F in an interstitial position next to an Al substitutional on Ga in ZnGaInO4 in P2/m, monoclinic (no cation disorder, lowest-energy defect geometry at each charge) was studied in HSEsol (remark: not checked against measurements), where its relaxation volume of the defect with charge -1, electron chemical potential at the VBM equals 3.1 Å^3, its charge-state -1 relaxation volume, Fermi level pinned to the conduction band edge equals -0.5 Å^3, its dE_f/dε_∥ ((001) biaxial strain, tension positive, charge state -1, E_F = E_VBM) equals -206 meV/% and its ∂E_form/∂ε for [100] uniaxial loading with free lateral relaxation, tensile strain positive, charge -1, Fermi energy at the VBM equals -32 meV/%.
Cu in an interstitial position in alpha-Al2O3 (most stable configuration on the diffusion path) was studied in HSE06 hybrid DFT (remark: not checked against measurements), where its relaxation volume of the defect with charge +1, electron chemical potential at the VBM equals 10.7 Å^3 and its charge-state +1 relaxation volume, Fermi level pinned to the conduction band edge equals 19.0 Å^3.
O in an interstitial position next to H in an interstitial position in 4H-SiC in P63mc, hexagonal (lowest-energy configuration for each charge state) was studied in r2SCAN meta-GGA (remark: not checked against measurements), where its relaxation volume of the defect with charge +1, electron chemical potential at the VBM equals 11.6 Å^3, its charge-state +1 relaxation volume, Fermi level pinned to the conduction band edge equals 12.0 Å^3, its dE_f/dε_∥ ((001) biaxial strain, tension positive, charge state +1, E_F = E_VBM) equals -366 meV/%, its rate of change of the formation energy with uniaxial-stress tensile strain along [100], q = +1, Fermi energy at the valence band edge, lowest value over orientations equals -191 meV/% and its max. dE_f/dε over orientations (uniaxial stress ∥ [100], tensile ε > 0, q = +1, E_F = E_VBM) equals -58 meV/%.
Within HSE06 hybrid DFT, B at a substitutional site next to Al at a substitutional site in diamond (C) (lowest-energy configuration for each charge state) is found to have a relaxation volume of the defect with charge +1, electron chemical potential at the VBM of 10.4 Å^3, a charge-state +1 relaxation volume, Fermi level pinned to the conduction band edge of 11.2 Å^3, a minimum dE_f/dε over defect orientations for biaxial tensile strain in the (001) plane, q = +1, E_F at the VBM of -582 meV/%, an upper bound over defect orientations of the formation energy change per unit tensile biaxial strain in the (001) plane, charge +1, Fermi level at VBM of -512 meV/%, a rate of change of the formation energy with uniaxial-stress tensile strain along [110], q = +1, Fermi energy at the valence band edge, lowest value over orientations of -358 meV/% and a max. dE_f/dε over orientations (uniaxial stress ∥ [110], tensile ε > 0, q = +1, E_F = E_VBM) of -219 meV/%.
As on Si's site next to interstitial N in diamond cubic Si in Fd-3m (in its lowest form at each charge) was studied in r2SCAN meta-GGA (remark: the pair may not be bound), where its relaxation volume of the defect with charge +2, electron chemical potential at the VBM equals 8.5 Å^3, its charge-state +2 relaxation volume, Fermi level pinned to the conduction band edge equals 2.9 Å^3, its minimum dE_f/dε over defect orientations for biaxial tensile strain in the (001) plane, q = +2, E_F at the VBM equals -155 meV/%, its upper bound over defect orientations of the formation energy change per unit tensile biaxial strain in the (001) plane, charge +2, Fermi level at VBM equals 108 meV/%, its rate of change of the formation energy with uniaxial-stress tensile strain along [110], q = +2, Fermi energy at the valence band edge, lowest value over orientations equals -83 meV/% and its max. dE_f/dε over orientations (uniaxial stress ∥ [110], tensile ε > 0, q = +2, E_F = E_VBM) equals 128 meV/%.
Within HSEsol, Re on Ga's site in wurtzite GaN in P63mc (in its lowest form at each charge) (remark: not checked against measurements) is found to have a defect relaxation volume for q = 0 of 3.9 Å^3, a formation energy sensitivity to equibiaxial tensile strain in the (001) plane for the defect with charge 0, ∂E_form/∂ε of -125 meV/% and a strain derivative of the defect formation energy under uniaxial tension along [100], charge state 0 of -42 meV/%.
Within HSE06 hybrid DFT, As on Zr's site in monoclinic ZrO2 in P21/c (in its lowest form at each charge) (remark: not checked against measurements) is found to have a relaxation volume of the defect with charge +1, electron chemical potential at the VBM of -4.1 Å^3, a charge-state +1 relaxation volume, Fermi level pinned to the conduction band edge of -4.6 Å^3, a dE_f/dε_∥ ((001) biaxial strain, tension positive, charge state +1, E_F = E_VBM) of 256 meV/% and a ∂E_form/∂ε for [100] uniaxial loading with free lateral relaxation, tensile strain positive, charge +1, Fermi energy at the VBM of 71 meV/%.
Within HSE06 hybrid DFT, an In substitutional on Hf in o-HfO2 in Pca21, orthorhombic (lowest-energy configuration for each charge state) (remark: not checked against measurements) is found to have a relaxation volume of the defect with charge -1, electron chemical potential at the VBM of 3.8 Å^3, a charge-state -1 relaxation volume, Fermi level pinned to the conduction band edge of 2.4 Å^3, a dE_f/dε_∥ ((001) biaxial strain, tension positive, charge state -1, E_F = E_VBM) of -61 meV/% and a ∂E_form/∂ε for [100] uniaxial loading with free lateral relaxation, tensile strain positive, charge -1, Fermi energy at the VBM of -2 meV/%.
Within HSE06 hybrid DFT, H in an interstitial position next to a C substitutional on O in beta-Ga2O3 (lowest-energy configuration for each charge state) (remark: not checked against measurements) is found to have a relaxation volume of the defect with charge +1, electron chemical potential at the VBM of 8.6 Å^3, a charge-state +1 relaxation volume, Fermi level pinned to the conduction band edge of 16.0 Å^3, a dE_f/dε_∥ ((001) biaxial strain, tension positive, charge state +1, E_F = E_VBM) of -284 meV/% and a ∂E_form/∂ε for [100] uniaxial loading with free lateral relaxation, tensile strain positive, charge +1, Fermi energy at the VBM of -118 meV/%.
Within r2SCAN meta-GGA, a F substitutional on O next to an As substitutional on Si in α-quartz SiO2 (lowest-energy configuration for each charge state) (remark: not checked against measurements) is found to have a defect relaxation volume for q = 0 of 26.3 Å^3, a formation energy sensitivity to equibiaxial tensile strain in the (001) plane for the defect with charge 0, ∂E_form/∂ε of -122 meV/%, a strain derivative of the defect formation energy for uniaxial stress along [100] (tensile strain positive), charge state 0, minimum over defect orientations of -74 meV/% and a strain derivative of the defect formation energy for uniaxial stress along [100] (tensile strain positive), charge state 0, maximum over defect orientations of -23 meV/%.
Interstitial H in Rh in Fm-3m (in the lowest form on its migration path) was studied in RPBE (remark: the same calculation in PBEsol missed its lab check), where its trace of the relaxation volume tensor equals 2.5 Å^3.
Within HSE06 hybrid DFT, interstitial O next to a Si substitutional on La in hexagonal La2O3 (lowest-energy configuration for each charge state) (remark: the pair may not be bound; not checked against measurements) is found to have a relaxation volume of the defect with charge +1, electron chemical potential at the VBM of 11.6 Å^3, a charge-state +1 relaxation volume, Fermi level pinned to the conduction band edge of 12.4 Å^3, a dE_f/dε_∥ ((001) biaxial strain, tension positive, charge state +1, E_F = E_VBM) of 177 meV/%, a rate of change of the formation energy with uniaxial-stress tensile strain along [100], q = +1, Fermi energy at the valence band edge, lowest value over orientations of -40 meV/% and a max. dE_f/dε over orientations (uniaxial stress ∥ [100], tensile ε > 0, q = +1, E_F = E_VBM) of 65 meV/%.
Within RPBE, Al on Ti's site next to a vacancy of Ti in C54 TiSi2 in Fddd (in the lowest form on its migration path) (remark: a rival form or path lies close; not checked against measurements) is found to have a trace of the relaxation volume tensor of -2.2 Å^3.
Within r2SCAN meta-GGA, an As-site vacancy next to a Cu substitutional on Ga in GaAs (lowest-energy configuration for each charge state) is found to have a relaxation volume of the defect with charge -1, electron chemical potential at the VBM of -15.4 Å^3, a charge-state -1 relaxation volume, Fermi level pinned to the conduction band edge of -33.2 Å^3, a minimum dE_f/dε over defect orientations for biaxial tensile strain in the (001) plane, q = -1, E_F at the VBM of 52 meV/%, an upper bound over defect orientations of the formation energy change per unit tensile biaxial strain in the (001) plane, charge -1, Fermi level at VBM of 135 meV/%, a rate of change of the formation energy with uniaxial-stress tensile strain along [110], q = -1, Fermi energy at the valence band edge, lowest value over orientations of 14 meV/% and a max. dE_f/dε over orientations (uniaxial stress ∥ [110], tensile ε > 0, q = -1, E_F = E_VBM) of 108 meV/%.
Within HSE06 hybrid DFT, a N substitutional on Si in zinc-blende Si0.5Ge0.5 (ordered alloy, ground-state structure in each charge state) (remark: not checked against measurements) is found to have a relaxation volume of the defect with charge +1, electron chemical potential at the VBM of -21.7 Å^3, a charge-state +1 relaxation volume, Fermi level pinned to the conduction band edge of -24.5 Å^3, a dE_f/dε_∥ ((001) biaxial strain, tension positive, charge state +1, E_F = E_VBM) of 149 meV/% and a ∂E_form/∂ε for [110] uniaxial loading with free lateral relaxation, tensile strain positive, charge +1, Fermi energy at the VBM of 72 meV/%.
A Zr substitutional on Si in β-Si3N4 (lowest-energy configuration for each charge state) was studied in DD-r2SCAN (remark: not checked against measurements), where its defect relaxation volume for q = 0 equals 12.6 Å^3, its formation energy sensitivity to equibiaxial tensile strain in the (001) plane for the defect with charge 0, ∂E_form/∂ε equals -271 meV/%, its strain derivative of the defect formation energy for uniaxial stress along [100] (tensile strain positive), charge state 0, minimum over defect orientations equals -133 meV/% and its strain derivative of the defect formation energy for uniaxial stress along [100] (tensile strain positive), charge state 0, maximum over defect orientations equals -49 meV/%.